First-principles data

free-standing HfO2 slab (parent phase: polar orthorhombic Pca21, orientation: (010), cation layers: 6), polar axis c, with 2 H2O taken up on each face per 26 Å² cell by HSE06 on r2SCAN+rVV10 geometries (remark: this method missed its lab check; sensitive to the arrangement of H; the k-mesh can miss a band edge) → mean bulk-based ionization potential (IP) of the top and bottom surfaces 8.05 eV
gaseous tris(tert-butyl)aluminium (Al(tBu)3), C atom (bonded to 3 H and C; one of 9 alike), isolated molecule by r2SCAN ΔSCF on r2SCAN+rVV10 geometries (remark: its lab check passed, but lacked some of these elements) → C 1s CEBE (vs. vacuum, calibrated to one measured line) 290.04 eV, C 1s CLS relative to C coordinated to 4 H in an isolated CH4 molecule -0.80 eV, initial-state contribution to the C 1s core-level shift relative to C bonded to 4 H in gas-phase CH4 0.18 eV, electronic relaxation part of the carbon 1s XPS shift, referenced to C attached to 4 H in CH4 vapour -0.98 eV
β-Si3N4(0001) with 6.0 NH2 and 6.0 NH per nm², C atom (in C9H17HfN2; bonded to 3 H and N; one of 4 alike) of the adsorbed product of the step N-H* + HfCp(NMe2)3 → N-Hf(C5H5)(NMe2)2* + HNMe2, coverage 0.67 per nm² by r2SCAN on r2SCAN+rVV10 geometries (remark: the product may have lower forms) → Bader effective charge of carbon in the ground state 0.33 e, atoms-in-molecules (AIM) charge on C with the core vacancy present and its charge counted -0.77 e, screening electrons gained by the adsorbate with the core hole (Bader count, which overstates charge transfer) 0.11, range of initial-state C 1s core-level shifts among like atoms (max − min) 0.33 eV
O vacancy next to 2 substitutional N on 2 neighboring O sites, near the interface of amorphous Al2O3 on amorphous InGaZnO4, 6.4 Å into the amorphous InGaZnO4 from interface 1 by r2SCAN (remark: one site in one model; a metastable level in HSE06; the glass itself may hold the carrier; includes a wider rearrangement of the stack; the same calculation in HSE06 missed its lab check) → defect level (+2/+1) above EV of a-InGaZnO4 0.94 eV, defect level (+1/0) above EV of a-InGaZnO4 0.39 eV
hydroxylated α-cristobalite SiO2(101) (4.9 OH/nm², single silanols), etch step (*O)3ZrF + HCl(g) → (*O)2ZrClF···*OH (HCl adding across the Zr-O back bond; Zr in place of the reacting Si atom), 1.63 nm² cell by HSE06-D3(BJ)//r2SCAN+rVV10 with a ωB97M-V cluster correction (remark: r2SCAN+rVV10 missed its lab check on barriers) → transition-state energy relative to the separated reactants -0.12 eV, energy barrier for the reverse reaction 0.55 eV
GeCl4 adsorbed on clean Si(100)-(2×2), primitive cell, buckled dimers, coverage 0.85 per nm², reacted: split into GeCl2 (on Si) and 2 × Cl (on Si), 2 Ge-Cl bonds opened by ωB97M-V//r2SCAN+rVV10 (remark: the same calculation in r2SCAN+rVV10 missed its lab check; other products may be lower) → E_ads for reactive adsorption from the gas phase (negative if exothermic) -5.38 eV
clean Rh(111) surface, surface Rh atom (bonded to 9 Rh, and to Ge and Cl of the adsorbate; 0.1 Å above the adsorbate-free surface's top heavy atom; one of 2 alike) beside reacted GeCl4 (split into Ge (on Rh) and 4 × Cl (on Rh)), coverage 1.01 per nm² by RPBE ΔSCF on r2SCAN+rVV10 geometries (remark: its lab check passed, but had no case like this; other products may be lower) → Fermi-referenced Rh 3d5/2 XPS binding energy calibrated to a single measured peak 306.94 eV, Rh 3d5/2 chemical shift referenced to the substrate's own Rh 3d5/2 line -0.28 eV
gaseous SnH3(OMe), name: trihydrido(methoxo)tin by ωB97M-V//ωB97X-D3(BJ) (remark: not checked against measurements) → vertical ionization energy 9.82 eV, adiabatic ionization energy 9.13 eV
InAs (space group F-43m), slip by 1/2[1-10] on (111), in the shuffle set, under 3% compressive strain along the plane's normal, counting the work against that constant stress by HSE06 on r2SCAN geometries (remark: not checked against measurements; the cell has little or no gap) → γ_usf with in-plane atomic positions held fixed and relaxation along the plane normal 893 mJ/m²
SiH3N(C(CH3)(NCH3))(CH3)* → Me-amd* + SiH3* on the Ir(111) surface, Me-amd: N,N'-dimethylacetamidinate by harmonic transition-state theory on rev-vdW-DF2 (remark: this method missed its lab check on barriers; it probably has a faster way to split; only an estimate, as no saddle converged; a reactant or product has no intact minimum) → 300 °C reverse rate constant per site at unit coverages, log10(k/s⁻¹) -6.3
a free-standing (111) film of 5 cation layers cut from polar orthorhombic (Pca21) ZrO2, polar axis c, at -3% biaxial strain, bare, faces named by its polarization as cut by r2SCAN+rVV10 (remark: not checked against measurements; the film left that phase as it relaxed, and what it became depends on the search) → cation-plane spacing d(1–2), numbered inwards from the face at the positive end of the polarisation 2.998 Å, cation-plane spacing d(2–3), numbered inwards from the face at the positive end of the polarisation 3.054 Å, cation-plane spacing d(3–4), numbered inwards from the face at the positive end of the polarisation 3.054 Å, cation-plane spacing d(4–5), numbered inwards from the face at the positive end of the polarisation 2.998 Å
interstitial O in amorphous In-Ga-Zn oxide (In:Ga:Zn = 3:1:1), at a site where it rests at charge 0 as a peroxide ion, with O bonded to In at 2.16 Å, In at 2.26 Å, In at 2.42 Å, and O bonded to In at 2.23 Å, In at 2.30 Å, In at 2.35 Å by DD-PBE0 (remark: a learned potential made the glass; not checked against measurements, and a related check on crystals missed; a single hole may be bound too weakly; one site in one model) → correlation energy U including structural relaxation -0.80 eV
amorphous Al3Ni, melt-quenched by r2SCAN on PBEsol geometries (remark: not fully relaxed; a learned potential made the glass) → rough relative contribution of aluminum to the PDOS at the Fermi level 34 %, rough relative contribution of nickel to the PDOS at the Fermi level 66 %
the aqueous cleavage of the Si-N bond of Si(NH2)3-NHBH2 (a cluster model of SiBN) by H3PO4, 3 further explicit waters, etchant at 1 mol/L, associative path by LC-ωPBE-D3(BJ)/SMD//B3LYP-D4 (remark: this method missed its lab check; the change with temperature is unreliable; probably overstates the barrier, as another protonated group would leave first; ωB97M-V's Si-N barriers are far below those from measured etch rates) → decadic logarithm of the Eyring–Polanyi rate per bond in s⁻¹ at 80 °C with etchant at 1 mol dm⁻³ -1.7, decadic logarithm of the Eyring–Polanyi rate per bond in s⁻¹ at 160 °C with etchant at 1 mol dm⁻³ 1.1
surface-hydroxylated alpha-Al2O3(0001) with bridged OH groups at an areal density of 15.3 nm⁻², ordered monolayer of the aminosilane C15H35NSi (O-H* + R-SiMe2(NMe2) → O-SiMe2R* + HNMe2, R = undecyl), 2.56 molecules per nm², 2 per cell by rev-vdW-DF2 (remark: this kind of calculation missed its lab check) → height of the monolayer's topmost atom above that of the uncoated surface, excluding hydrogen atoms 9.6 Å
reaction SiH4* → SiH3* + H* on Si-terminated CoSi2(111) precovered with 3.6 CO per nm², 1.12 nm² cell by optB88-vdW//rev-vdW-DF2 (remark: the same calculation in rev-vdW-DF2 missed its lab check on clean surfaces' barriers) → activation energy (Ea) relative to the adsorbed reactant state 0.77 eV, Ea of the reverse step, with the products adsorbed apart as the reference 1.13 eV, transition-state energy referenced to the vapor-phase reactant 0.42 eV